Crystal, Space group, System, Theory, Result
potassium hexafluoropalladate(IV) (K2PdF6), "Fm-3m, cubic", -, r2SCAN, shear modulus (VRH average) 11.77 GPa; Young's modulus E in the Hill approximation 30.42 GPa; elastic stiffness constant C11 39.21 GPa; elastic stiffness constant C12 16.96 GPa; elastic stiffness constant C44 12.22 GPa
orthorhombic iron disulfide, -, -, MACE-MPA-0 (machine-learned potential), lowest optical phonon frequency at Γ (imaginary shown as negative) 171.2 cm⁻¹
Zn5SeTe4, "Cm, monoclinic", -, r2SCAN, harmonic mean of the directional hole effective masses 0.252 m_e
La3Zn4Sn2, "C2/m, monoclinic", -, PET-OMat-S (machine-learned potential), shear modulus (VRH average) 30.18 GPa; Young's modulus E in the Hill approximation 76.30 GPa; Poisson's ratio ν_H in the Hill approximation 0.264; polycrystalline longitudinal sound velocity 3.772 km s⁻¹; polycrystalline transverse sound velocity 2.136 km s⁻¹; Θ_D (elastic) 240.1 K
CdHg3MgS5, "R3m, rhombohedral", at 1.5 GPa, r2SCAN, V/N 25 A^3/atom
Li3LaAs2, "P-3m1, trigonal", -, r2SCAN, V/N 19 A^3/atom
NaSbSe2, "C2/c, monoclinic", -, HSE06, enthalpy of formation -0.7 eV/atom
Ca2CoZnO6, "C2/m, monoclinic", -, LDA, magnetic moment 0.3 μB/atom